Computed values

* θ-Al2O3 (space group C2/m), S migration by the vacancy mechanism, path: the lowest for long-range travel along one line, on O's site, paired with a vacancy of O, charge +2: DFT-PBEsol (remark: a rival form or path lies close; not checked against measurements) lowest principal component of the activation elastic dipole tensor, transition state minus the orientation average of the ground state (positive if the crystal expands) -19.3 eV, intermediate principal value of the saddle-point elastic dipole tensor relative to the orientation-averaged ground state (positive = expansive) 4.1 eV, largest principal value of the saddle-point elastic dipole tensor relative to the orientationally averaged ground-state dipole tensor (positive for lattice expansion) 6.3 eV
* OH⁻ attack on an Al(NH$_2$)$_2$(NH$_3$)-NHAl(NH$_2$)$_2$(NH$_3$) cluster representing AlN with Al–N bond rupture in aqueous medium, with 3 extra water molecules treated explicitly, 1 mol L⁻¹ etchant, via hydrolysis: PBE0-D3(BJ)/SMD//B3LYP-D4 (remark: this method missed its lab check; a structure keeps a stray imaginary mode; includes the metal's uptake of water; the metal may hold too few waters; forms with a further bridge, which can be much lower, were left out) G$_{rel}$ of the reactant complex (RC) at 25 °C, with the infinitely separated reactants set to zero -110.5 kJ/mol
* pristine TiN(100), one impact of a neutral 50 eV Ar atom, incident along the normal, aimed at a point 0.1 Å from the highest Ti atom, on a line that passes 0.10 Å from Ti 0.2 Å below the top and 0.10 Å from N 2.2 Å below the top, slab at 0 K: r2SCAN molecular dynamics (remark: not checked against measurements; one trajectory, not a mean) number of the slab's bonds left broken between the atoms that remain, after relaxing 5, new-bond count of the slab between retained atoms, after relaxing 3
* α-cristobalite SiO$_2$(101) surface with 2.4 OSi(CH3)3 and 2.4 OH groups per nm², C atom (in a molecule with no bond to the surface; bonded to 3 H and O; C-O 1.41 Å) of intact adsorbed Hf(OMe)4, coverage 0.61 × 10¹⁴ cm⁻²: r2SCAN on r2SCAN+rVV10 geometries (remark: one of several forms of this termination) Bader charge on C in the ground state 0.55 e, final-state Bader charge of C, including the core-hole charge -0.53 e, screening electrons gained by the adsorbate with the core hole (Bader count, which overstates charge transfer) 0.07
* unsupported 8-cation-layer (101) slab cleaved from ferroelectric o-HfO$_2$ (Pca21), polarization along c, H$_2$O adsorbed on both sides, 4 per side per 36 Å² surface cell: one-shot HSE06 on r2SCAN+rVV10 orbitals and geometries (remark: not checked against measurements; the bare film is only metastable; it may have no barrier to the lower form; some molecules are loosely bound and turn easily; sensitive to the arrangement of H; only metastable) change in ionization potential relative to the bare film (from the bulk VBM, averaged over both surfaces) -0.61 eV
* beta-silicon nitride, Ge-Ge pair (GeSi–GeSi), total spin moment of 0 μB in the 0 charge state and 1 μB in the -1 charge state: DFT-r2SCAN (remark: one charge is never the lowest (negative U); the pair isn't bound at some charges; such energies were too low in their lab check) E$_{opt}$ (vertical), electron photoionization to the conduction band from charge -1 1.83 eV, vertical luminescence energy for valence-band hole capture, initial defect charge -1 3.16 eV
* In$_2$O$_3$ in the amorphous phase, O atom (bonded to 3 In at 2.07 to 2.23 Å) (the higher in coupling of 2 such), quenched structure 6, no defects: r2SCAN with semicore states (remark: such values missed their lab check; a learned potential made the glass) electric quadrupole coupling constant C_Q of the O-17 nucleus 5.77 MHz
* reaction MoH2(EtCp)2* → MoH2(EtCp)* + (EtCp)* on Mo(110) precovered with 9.1 CO per nm², in-plane cell area 1.75 nm²: harmonic transition-state theory on RPBE//rev-vdW-DF2 (remark: the barrier may be far too high, as the path may not begin at the reactant's lowest pose; the barrier may be far too high, as the top wasn't joined to the reactant; no saddle, as the path falls straight to the products; may be too fast, as any rise to the separated fragments isn't counted) decadic logarithm of the reactive sticking coefficient at 300 °C in the absence of blocking by the layer -28.2
* bare Ni(111), reaction SiMe3(NMe2) → SiMe3* + NMe2* (dissociative adsorption), 0.83 nm² cell: r2SCAN+rVV10 (remark: not checked against measurements; other bonds change too) product energy referenced to the separated reactants -1.25 eV
* gas-phase oxidative addition of CH$_3$OH to Cu(acac) to form CuH(CH$_3$O)(acac), acac: acetylacetonate: transition-state theory with Eckart tunneling on PBE0-D3(BJ)//ωB97X-D3(BJ) (remark: the same calculation in ωB97M-V missed its lab check on rates; may be far slower at low pressure) log10 k$_{HPL}$ at 100 °C (k in cm³/molecule/s) -28.6, log10 k$_{HPL}$ at 200 °C (k in cm³/molecule/s) -25.7, log10 k$_{HPL}$ at 300 °C (k in cm³/molecule/s) -23.8, log10 k$_{HPL}$ at 400 °C (k in cm³/molecule/s) -22.4
* hydroxylated hexagonal La2O3(0001), with 10.0 OH per nm², reaction O-TiCl3* + H2O → O-TiCl2(OH)* + HCl (co-reactant's ligand exchange; following O-H* + TiCl4 → O-TiCl3* + HCl; the grafted Ti is bonded to one O and two OH of the surface), 1.20 nm² cell: transition-state theory on ωB97M-V//r2SCAN+rVV10 (remark: r2SCAN+rVV10 missed its lab check on barriers; the barrier may be largely the molecule's release from another site; the products lie above the transition state) log₁₀ of the first-order rate constant for reaction from the adsorbed state, in s⁻¹, at 400 °C 7.8
* ferroelectric Pca2_1 Hf$_{0.5}$Zr$_{0.5}$O$_2$(001) film sandwiched between O-terminated RuO$_2$(100) electrodes under short-circuit conditions, 6 cation planes thick, ordered alloy, rutile RuO2 strained to fit the film, abrupt single-domain model, polarization counted from cubic fluorite, polarity named as it started, at the interface that the polarization points away from: r2SCAN+rVV10 (remark: not checked against measurements; the film distorted out of its phase; the film reconstructed here) areal number density of film O to electrode Ru contacts 7.6 per nm², shortest distance from a film oxygen atom to an electrode ruthenium atom 1.83 Å, avg. contact length, film O to electrode Ru 1.95 Å, areal number density of film Hf to electrode O contacts 6.3 per nm², shortest distance from a film hafnium atom to an electrode oxygen atom 2.07 Å, avg. contact length, film Hf to electrode O 2.30 Å
* monoclinic ZrO2 (space group P21/c), Ge on Zr's site next to interstitial O, charge +1, spin 1/2, about C1 symmetry, nucleus: Zr with 8 O at 2.05 to 2.84 Å, 2.84 Å from the atom with the most spin: DD-PBE0 on HSE06 geometries (remark: the isotropic part is numerically unsure by about 3 MHz; the isotropic part lacks core polarization) ⁹¹Zr isotropic hyperfine coupling constant 3.19 MHz
* c-boron phosphide, Cl interstitial ($\mathrm{Cl_{i}}$), defects of charge +1, ignoring scattering from mobile carriers: r2SCAN + T-matrix and Boltzmann transport (remark: this method missed its lab check on dopants that give free carriers) n$_{defect}$ for a 10% reduction in κ$_L$ at room temperature 3.6e+18 per cm³, n$_{defect}$ for a 50% reduction in κ$_L$ at room temperature 5.8e+19 per cm³
* B-niobium pentoxide (space group No. 15), substitutional Br impurity at the O site (BrO), 4e site, 2-fold Nb coordination, ⟨d⟩ = 1.93 Å: DFT-r2SCAN number of singly occupied orbitals in the +7 charge state 0.0, number of singly occupied orbitals in the +1 charge state 0.0, number of singly occupied orbitals in the 0 charge state 1
* reaction Ru(MeCp)2* → Ru(MeCp)* + (MeCp)* on Ru(0001) precovered with 7.5 CO per nm², in-plane cell area 1.59 nm²: optB88-vdW//rev-vdW-DF2 (remark: the same calculation in rev-vdW-DF2 missed its lab check on clean surfaces' barriers; any barrier to entering the layer is left out) transition-state energy referenced to the vapor-phase reactant -0.20 eV
* a-In-Zn-O (cation ratio In:Zn = 1:2), Zn atom (bonded to 5 O; 3.90 Å from the defect) at an O vacancy holding one H (charge -1; as H on metal; the missing O was bonded to 4 Zn; nearest metals Zn at 1.7 Å, Zn at 1.7 Å, Zn at 1.9 Å, Zn at 2.3 Å and Zn at 3.2 Å): LAK on r2SCAN geometries (remark: such values missed their lab check; a learned potential made the glass; it may ionize in a larger cell; metals trap two of the electrons, and in HSE06 such forms are almost never as stable as charge +1) ⁶⁷Zn quadrupolar coupling constant C_Q 14.0 MHz
* an extra Be atom in amorphous WSi2, relaxed from the largest voids, mean over sites: PBEsol on r2SCAN geometries (remark: not checked against measurements; a learned potential made the glass; the glass settled further at some sites) solution energy referenced to bulk Be -0.13 eV
* hydroxylated wurtzite ZnO(0001), with 5.6 bridging OH per nm², surface O atom (bonded to H and 2 Zn; donating an H bond to O; 0.2 Å above the adsorbate-free surface's top heavy atom; one of 2 alike) beside the adsorbed product of the step O-InMe(dmp)* + H2O → O-In(OH)(dmp)* + CH4 (earlier: InMe2(dmp) binds at O-H and loses Me as CH4; dmp = 3-dimethylaminopropyl), coverage 0.92 per nm²: r2SCAN on r2SCAN+rVV10 geometries (remark: the slab has an unscreened polarization field; the product may have lower forms) Bader charge on O in the ground state -1.30 e, final-state Bader charge of O, including the core-hole charge -0.81 e, spread of initial-state O 1s binding-energy shifts over like sites (maximum minus minimum) 0.21 eV
* pristine C54 TiSi$_2$(001), surface Ti atom (bonded to H and 8 Si; level with the adsorbate-free surface's top heavy atom) beside intact adsorbed SiH3(NiPr2), coverage 0.64 × 10¹⁴ cm⁻²: PBEsol ΔSCF on r2SCAN+rVV10 geometries (remark: its lab check passed, but had no case like this; the thin slab distorts; the surface is metastable, as it has a lower form; a bond of the surface opens) Ti 2p3/2 chemical shift referenced to the substrate's own Ti 2p3/2 line 0.40 eV
* N$_2$H$_4$ on Ir(111) in the presence of preadsorbed EtCp (1.2 ligands/nm²), in-plane cell area 1.61 nm²: r2SCAN+rVV10//rev-vdW-DF2 (remark: the same calculation in rev-vdW-DF2 missed its lab check on clean surfaces) adsorption energy E$_{ads}$ (negative = bound) -1.59 eV
* elementary step CHCHN* + * → C$_2$H$_2$* + N* on NiAl(100) with Al termination: optB88-vdW//rev-vdW-DF2 (remark: the same calculation in rev-vdW-DF2 missed its lab check; a much lower path may exist) activation energy from the adsorbed reactant 1.69 eV
* 4H-SiC (space group P63mc), As on Si's site next to Ge on Si's site, 4H polytype, charge +1, on the Si site with 4 C at 1.88 to 1.89 Å and the Si site with 4 C at 1.89 to 1.90 Å, atom: Ge with 4 C at 1.95 to 1.98 Å, part of the defect: r2SCAN ΔSCF (remark: such values missed their lab check) Ge 2p core-level shift with respect to Ge_Si in the 0 charge state 0.44 eV, Ge 2p initial-state CLS vs. Ge_Si (q = 0) 0.44 eV, core-hole screening contribution to the Ge 2p binding-energy shift with respect to substitutional Ge_Si with charge 0 0.00 eV
* NbB2 (space group P6/mmm), Pt migration by the vacancy mechanism, on Nb's site, paired with a vacancy of Nb: optB86b-vdW on r2SCAN geometries (remark: not checked against measurements) solute–vacancy binding energy (positive = attractive) 0.50 eV
* gas-phase reaction Ru(C2H5)Cp(CO)2 + SiCl(OSiH3)3 → Ru(C2H5)Cl(CO)2 + Si(OSiH3)3(cyclo[CHCHCHCHCH]), second reactant: a molecular model of a chloride; surface modeled: silica: transition-state theory with Eckart tunneling on ωB97M-V//ωB97X-D3(BJ) (remark: not checked against measurements) log10 k$_{HPL}$ at 100 °C (k in cm³/molecule/s) -46.0, log10 k$_{HPL}$ at 200 °C (k in cm³/molecule/s) -40.1, log10 k$_{HPL}$ at 300 °C (k in cm³/molecule/s) -36.1, log10 k$_{HPL}$ at 400 °C (k in cm³/molecule/s) -33.3
* heavily doped BAs (F-43m) with 1.56% substitution of As by Se ([Se] = 5.7×10²⁰ cm⁻³), neutral dopants arranged periodically, fixed undoped r2SCAN cell, without spin-orbit interaction: LAK on r2SCAN geometries (remark: not checked against measurements) Fermi energy E$_F$ above the conduction-band minimum (CBM) 0.171 eV
* C (space group Fd-3m), Re on C's site, charge +1, 2 unpaired electrons, no free-carrier scattering: r2SCAN + T-matrix and Boltzmann transport (remark: this method missed its lab check on dopants that give free carriers; leaves out scattering by the defect's spin or reorientation; rough, as it's largely extrapolated to long waves) lattice thermal conductivity (LTC) with 1 × 10^21 defects/cm^3 at room temperature 78.1 W/m-K
* InMe3 adsorbed on bare Re(0001), coverage 0.95 per nm², reacted: split into InCH3 (on Re) and 2 × CH3 (on Re), 2 In-C bonds opened: rev-vdW-DF2 (remark: the same calculation in r2SCAN+rVV10 missed its lab check) reactive chemisorption energy, gas-phase reference (negative = exothermic) -3.74 eV
* CH3CH2CH2C adsorbed on Al/Cu-terminated η2-CuAl(001) (axes b < c < a): rev-vdW-DF2 Bader net charge Q$_{ads}$ -1.63 e, ΔΦ upon adsorption (1 adsorbate per 1.23 nm²) -0.21 eV, top harmonic vibrational frequency of the adsorbed species 3002 cm⁻¹
* pristine m-WO$_3$(001), ordered monolayer of the carboxylic acid C12H25NO2 (R-COOH → RCOO* + H*, R = 11-aminoundecyl, H* on a surface anion), 1-molecule cell, 1.84 molecules/nm²: optB88-vdW on rev-vdW-DF2 geometries (remark: this kind of calculation missed its lab check; such changes were mostly too negative; protons moved, so the layer isn't quite the equation's product) change in work function after coating, taken as the vacuum-level step with band bending neglected -0.92 eV
* dissociation of adsorbed Al(N(CH3)2)Cl2 into adsorbed AlCl2 and adsorbed N(CH3)2 on Al/Ru-terminated RuAl(110): r2SCAN+rVV10//rev-vdW-DF2 (remark: this method puts whole depositions too far uphill; the slab's lower magnetic state isn't used) reaction energy for separately adsorbed reactants and products 0.65 eV
* pristine (110) surface of rutile TiO$_2$, ordered monolayer of the carboxylic acid C9H18O2 (R-COOH → RCOO* + H*, R = octyl, H* on a surface anion), 1-molecule cell, 2.61 molecules/nm²: rev-vdW-DF2 (remark: this kind of calculation missed its lab check; sensitive to the slab's thickness; such tilts were far too large) tilt angle of the tails relative to the surface normal 62 degrees